Calculated properties

Zn3In2Se6 (space group Cm); r2SCAN+rVV10; formation energy: -0.75 eV/atom